Ta2Nb3W in Cmmm; revTPSS (remark: doubtful: it includes the strain energy of another functional's geometry); mixing energy relative to Nb5W and Ta5W in the Cmmm structure: 0.070 meV per atom
Ta4NbW in Amm2; WC (remark: doubtful: it includes the strain energy of another functional's geometry); mixing energy relative to Nb5W and Ta5W in the Cmmm structure: -3.273 meV per atom